Computed values

Task: estimate the r²SCAN+rVV10//rev-vdW-DF2 result for cyclo[CH(SiI3)CHCHCHCH] adsorbed on Si-terminated HfSi(210) (axes b < c < a) (remark: the same calculation in rev-vdW-DF2 missed its lab check).
Answer: ΔE_ads (negative for stable adsorption) -2.63 eV and ΔE_f [HI(g)/SiH4(g)/CH4(g)/H2(g) reference] 1.86 eV

Task: estimate the harmonic transition-state theory on rev-vdW-DF2 result for the dissociation of adsorbed SiH3N(CH3)2 into adsorbed SiH2N(CH3)2 and adsorbed H on the Si-terminated (011) surface of IrSi (b < a < c setting) precovered with 7.6 Cl per nm² (simulation cell of 1.57 nm² in the surface plane) (remark: this method missed its lab check on clean surfaces' barriers; it may split as it lands; the layer rearranges into a higher form than its reference, and a lower one may exist; may be too fast, as any rise to the separated fragments isn't counted).
Answer: log10(k_f/s⁻¹) at 200 °C 4.6, log10(k_f/s⁻¹) at 300 °C 5.4 and log10(k_f/s⁻¹) at 400 °C 6.0

Q: What does r²SCAN give for an O atom (bonded to 3 In; 3.63 Å from the defect) at interstitial H (charge -1; as a hydroxyl; nearest metals In at 2.4 Å, In at 2.5 Å, In at 2.7 Å, In at 2.9 Å and Ga at 3.2 Å) in a-In–Ga–Zn–O with cation ratio In:Ga:Zn = 10:1:1 (remark: not checked against measurements; a learned potential made the glass; it may ionize in a larger cell; metals trap two of the electrons, and in HSE06 such forms are almost never as stable as charge +1; includes a lasting rearrangement of the glass; without the cell's charged background, about 0.2 eV higher per unit of positive charge; with the core hole its sign may differ)?
A: The initial-state O 1s binding energy relative to the average for oxygen in the defect-free film is -0.50 eV and the initial-state O 1s core-level shift (CLS) from the same atom's binding energy in the pristine structure is 0.01 eV.

Task: estimate the r²SCAN+rVV10 result for the etch step (*N)SiCl3 + HCl(g) + H2O(g) → *NH + H2O(g) + SiCl4(g) (HCl breaking the last Si-N back bond, with H2O as the proton's relay; once the site has reacted with 2 HCl) on β-Si3N4(0001) with 6.0 Cl and 6.0 NH per nm² (1.50 nm² cell) (remark: includes the strain of a crowded layer).
Answer: zero-point energy correction to the barrier relative to the adsorbed reactant -0.06 eV, ZPE correction to the transition-state energy relative to the separated reactants 0.08 eV, ΔE_ZPE (coadsorption of both molecules, before reaction) 0.14 eV and zero-point vibrational energy (ZPVE) correction to the reaction energy, with reactants and products at infinite separation 0.14 eV

Task: estimate the optB86b-vdW result for a bilayer of PtSSe (Se-Pt-S from the bottom) on SnS2 in AbC BcA stacking (sites lettered from the bottom, anions in capitals, strained to a common lattice) (remark: not checked against measurements).
Answer: E_VBM − E_vac (top side) -6.501 eV and conduction band minimum relative to the top vacuum level -6.030 eV

Q: What does ωB97M-V/SMD//B3LYP-D4 give for the aqueous Si(GeH3)(OH)2-GeH3 + OH⁻ reaction (Si–Ge cleavage, SiGe cluster model) (1 explicit waters beyond the reactants, c(etchant) = 1 mol/L, associative) (remark: this method missed its lab check; with so few waters the barrier may be far off; ωB97M-V's barriers for Ge and SiGe are far above those from measured etch rates)?
A: The largest free energy barrier at 25 °C measured from the reactants or any preceding minimum is 51.7 kJ mol⁻¹, the common logarithm of the transition-state theory (TST) rate per bond per second in 1 molar etchant at 25 °C is 3.7 and the per-bond log_10(k_TST/L mol⁻¹ s⁻¹) at 25 °C in the dilute limit is 8.8.

Q: What does HSE give for Ti on Si's site with added H near the interface of nitrided SiO2 on the polar faces of 4H-SiC (3.1 Å deep on the 4H-SiC side of interface 1, nitrided SiO2/Si-face 4H-SiC(0001)) (remark: one site in one model; its depth differs with its charge; not checked against measurements)?
A: The energy to release H into an interstitial site 4.9 Å into 4H-SiC, Fermi level at the 4H-SiC valence-band maximum is 1.67 eV, the energy to release H into an interstitial site 4.9 Å into 4H-SiC, Fermi level mid-gap in 4H-SiC is 1.89 eV and the ΔE_b (positive if bound) with respect to H_i 4.9 Å deep in the 4H-SiC, E_F = E_CBM(4H-SiC) is 2.01 eV.

Q: What does LAK on r²SCAN geometries give for an O atom (bonded to 1 In and 3 Zn; 3.53 Å from the defect) at interstitial H (charge +1; as a hydroxyl; nearest metals Zn at 2.2 Å, Zn at 2.4 Å, Zn at 2.4 Å, Zn at 2.5 Å and Zn at 3.2 Å) in a-In–Ga–Zn–O with cation ratio In:Ga:Zn = 2:1:3 (remark: such values missed their lab check; a learned potential made the glass; includes a lasting rearrangement of the glass)?
A: The ¹⁷O NMR quadrupolar coupling parameter C_Q is -1.56 MHz.

Task: estimate the ωB97X-D3(BJ) result for gaseous SbCl3(OMe2) (name: trichloro(dimethyl ether)antimony).
Answer: smallest antimony–chlorine internuclear separation (central atom to ligand) 2.335 Å, center-to-ligand d_max(Sb–Cl) 2.350 Å, Sb-O internuclear distance 2.673 Å, smallest chlorine–antimony–chlorine angle 94 deg, widest Cl–Sb–Cl angle 98 deg and minimum bond angle θ(Cl–Sb–O) 80 deg

Q: What does HSE give for sulfur on the oxygen site paired with sulfur on the oxygen site (S_O–S_O) in α-quartz SiO2 [P3221, No. 154] (most favourable atomic arrangement for each defect charge) (remark: its two charges lie on unlike sites or axes; not checked against measurements)?
A: The (+1/0) level relative to the valence band maximum is 2.20 eV, the ∂(ε(+1/0) − E_VBM)/∂P is 77 meV/GPa and the linear pressure coefficient of E_CBM − ε(+1/0) is 28 meV/GPa.

Task: estimate the r²SCAN result for diffusion of the pair of substitutional Si and a vacancy on Al sites along the (101)[010] symmetric tilt grain boundary in θ-CuAl2 (remark: not checked against measurements; a lower structure of the clean boundary exists).
Answer: segregation energy relative to the same defect in bulk CuAl2 (negative = favourable) -0.53 eV

Q: What does r²SCAN with semicore states give for an O atom (bonded to 3 In at 2.07 to 2.12 Å) in a-In–Ga–Zn–O with cation ratio In:Ga:Zn = 1:2:1 (pristine structure from quench run 6) (remark: such values missed their lab check; a learned potential made the glass)?
A: The ¹⁷O NMR quadrupolar coupling parameter C_Q is 4.87 MHz.

Q: What does ωB97X-D3(BJ) give for the TS of the protolysis MoO2Cl2(g) + CH3CH2OH(g) → MoO2(CH3CH2O)Cl(g) + HCl(g) (reaction path with 2S+1 = 1)?
A: The modulus of the imaginary frequency ω‡ is 686 cm^-1 and the Hirshfeld fragment charge (first reactant) is -0.09 e.

Task: estimate the ωB97M-V/C-PCM//B3LYP-D4 result for the reaction of the NH2O⁻ ion with Si(GeH3)3-H (a cluster model of SiGe) in water that breaks the Si-H bond (associative attack at 1 molar etchant, with 3 more water molecules included explicitly) (remark: this method missed its lab check; the vibrations don't confirm a saddle).
Answer: Gibbs energy of activation Δ‡G for TS1 measured from the isolated reactants (formation of the Si-O bond, 25 °C) 29.6 kJ mol⁻¹

Task: estimate the HSE06 on r²SCAN geometries result for a Zn atom (bonded to 4 O; 2.30 Å from the defect) at two interstitial H from a split H2 (charge 0; as one H on metal and a hydroxyl; the metals nearest to either H are In at 1.8 Å, Zn at 2.3 Å, Zn at 2.4 Å, In at 2.8 Å and In at 2.8 Å) in amorphous indium zinc oxide with an atomic In:Zn ratio of 5:1 (remark: such values missed their lab check; a learned potential made the glass).
Answer: nuclear quadrupole coupling constant C_Q of ⁶⁷Zn 23.3 MHz

Task: estimate the PBEsol on rescaled r²SCAN geometries result for the V_Si–P complex in tungsten silicide WSi2 [I4/mmm, No. 139] (P coordinated by 5 W and 9 Si) (remark: not checked against measurements).
Answer: binding energy of interstitial phosphorus to the vacancy excluding ZPE (positive for attraction) 8.22 eV and P–vacancy binding energy (relative to interstitial P, positive for attraction, with r2SCAN ZPE correction) 8.24 eV